Crystal  Space group  System  Functional  Remark  γ_surf [J m-2]
trigonal AuCuSb2  P-3m1  (10-10) surface plane, d_slab = 3.8 Å  PBE  -  0.3
rock-salt yttrium(III) nitride  Fm-3m  (110) surface plane, d_slab = 8.6 Å  LDA  doubtful: it includes the strain energy of another functional's geometry  2.7